SiO2 [P3121, No. 152], α-quartz phase, under hydrostatic tensile stress
functional: r2SCAN
distance between the Si-O neighbours that the load stretches most (at 0% mean linear strain): 1.617 Å
distance between the Si-O neighbours that the load stretches most (at 0.8% mean linear strain): 1.617 Å
distance between the Si-O neighbours that the load stretches most (at 2% mean linear strain): 1.617 Å
distance between the Si-O neighbours that the load stretches most (at 3% mean linear strain): 1.617 Å
distance between the Si-O neighbours that the load stretches most (at 3.5% mean linear strain): 1.617 Å
distance between the Si-O neighbours that the load stretches most (at 3.8% mean linear strain): 1.619 Å